Calculated properties

| formula | symmetry | system | method | remark | result |
|---|---|---|---|---|---|
| orthorhombic ZrTeI | Pmn2₁ | - | r²SCAN+rVV10 | - | energy of exfoliation 17.3 meV/Å² |
| orthorhombic NpGeS | Pmmn | (001) slab | RPBE | relaxed again into space group P4/nmm | H adsorption energy (RPBE) 1.23 eV; ΔE_CO* (RPBE) -0.22 eV; ΔE(*H) − ΔE(*CO) (GGA-RPBE) 1.46 eV |
| diffused junction in Ge (N_Ga = 1×10²⁰ cm⁻³ in a 30 nm starting layer, substrate N_As = 1.5×10¹⁷ cm⁻³, T_anneal = 750 °C, t_anneal = 4 s) | - | - | r²SCAN solubilities by mass action, with pair-diffusion equations | - | activated dopant concentration at the surface 10.0 10¹⁹ cm⁻³ |
| monoclinic V₂PtZnO₈ | C2/m | - | DFT-r2SCAN | - | net magnetization 0.00 Bohr magnetons per atom |
| orthorhombic PtGe₂ | Pnnm | (101) slab | DFT-PBE | - | electron work function 4.46 eV |
| 10 µm, 2×10¹⁵ cm⁻³ doped 2H-BP drift layer | - | - | VASP (mBJ) | - | breakdown voltage VB 764 V; peak electric field at breakdown 0.965 MV/cm; E-field for an electron avalanche coefficient of 10⁴ cm⁻¹ 1.18 MV/cm |
| orthorhombic RbGeI₃ | Pna2₁ | - | r²SCAN+rVV10 | - | calculated Eg 1.63 eV |
| monoclinic TaCu₃TeSe₂S | Cm | - | r²SCAN+rVV10 | - | mean atomic volume 22.5 Å³ per atom |